Simulation summary

PtSnSe [No. 29], Br incorporated on the Se sublattice (BrSe) by r2SCAN with HSE06 band edges (remark: further charges may be stable) → transition level ε(+/0) measured from the VBM 0.64 eV, transition level ε(+/0) measured down from the CBM 0.00 eV